First-principles data

According to r2SCAN+rVV10, a 6-atom Mg cluster on bare rutile TiO2(110) (lowest flat-lying form) (remark: depends on the slab's thickness) has a minimum intra-cluster Mg-Mg bond length of 2.94 Å, a nearest-neighbour distance to surface O of 1.95 Å, a Hirshfeld-partitioned net spin moment on the supported cluster of 0.6 μ_B and an adhesion energy from a single-point free-cluster reference at the supported geometry (positive if bound) of 11.34 eV. At the HSE06 on r2SCAN geometries level, As_P at the P core of the 30° Shockley partial dislocation in InP (indium phosphide) (F-43m) (Burgers vector 1/6⟨112⟩, line along ⟨110⟩, glide plane (111), core structure: glide set, with its core atoms paired along the line, one defect per 16.7 Å of line) (remark: the same calculation in r2SCAN missed its lab check in Si) shows a defect–dislocation interaction energy at defect charge q = 0, with attraction counted as positive of 0.09 eV. At the transition-state theory with Eckart tunneling on CCSD(T)//ωB97X-D3(BJ) level, the homogeneous gas reaction RhCl3 + SiHCl → Rh(SiHCl2)Cl2 (bond insertion) (remark: the same calculation in ωB97M-V missed its lab check on rates; in ωB97M-V at 300 °C it's limited by collisions, so only an upper bound; a ground state's spin is unsure; overstated, as the saddle lies below the reactants; may be far slower at low pressure; its basis overbinds saddles with such heavy atoms, so the barrier is probably too low) shows a log10 of the high-pressure-limit rate constant (cm³ molecule⁻¹ s⁻¹) at 100 °C of -9.5, a log10 of the high-pressure-limit rate constant (cm³ molecule⁻¹ s⁻¹) at 200 °C of -9.5, a log10 of the high-pressure-limit rate constant (cm³ molecule⁻¹ s⁻¹) at 300 °C of -9.4 and a log10 of the high-pressure-limit rate constant (cm³ molecule⁻¹ s⁻¹) at 400 °C of -9.4. At the rev-vdW-DF2 level, HCO(ads) on Rh(211) (1.7 CH3C5H4/nm² preadsorbed) (1.78 nm² surface supercell) (remark: this method missed its lab check on clean surfaces; the layer rearranges into a lower form than its reference) shows an E_form (ref. CH4(g), H2O(g), H2(g)) of 0.99 eV.